DFT results

Formula, Space group, Case, Functional, Remark, Result
In2BPAs2, Pm, -, DFT-LDA, -, D(E) averaged from about 0.4 eV below to about 0.4 eV above EF 0.101 states/eV per atom
PuIn2, Cmmm, +1.5% biaxial strain in the (100) plane, HSEsol, not the ground state, D(E) averaged from about 0.4 eV below to about 0.4 eV above EF 0.433 states/eV per atom
ScTi₂Cr₃ intermetallic, P4/mmm, +3.6% biaxial strain in the (001) plane, GGA-PBEsol, doubtful, D(E) averaged from about 0.4 eV below to about 0.4 eV above EF 1.259 states/eV per atom; maximum local spin moment 2.615 μ_B; E(ε) − E(0) 24.30 meV per atom; mean in-plane stress σ∥ (positive = tensile) 7.334 GPa
ZrFe₂Pd₉ intermetallic, P4/mmm, -, DFT-LDA, -, D(E) averaged from about 0.4 eV below to about 0.4 eV above EF 0.915 states/eV per atom; spin polarisation in the vicinity of the Fermi level -39.17 %; maximum local spin moment 3.233 μ_B